Calculated properties

DFT (r2SCAN) predicts that TiN (Fm-3m, No. 225) (compressive loading in the [110] direction, uniaxial stress state) (remark: past the first instability in r2SCAN) has a Ti-N bond length (most elongated or least shortened bond) under a compressive strain of 26% of 2.156 Å, a Ti-N bond length (most elongated or least shortened bond) under a compressive strain of 26.5% of 2.159 Å, a Ti-N bond length (most elongated or least shortened bond) under a compressive strain of 27% of 2.163 Å and a Ti-N bond length (most elongated or least shortened bond) under a compressive strain of 28% of 2.173 Å.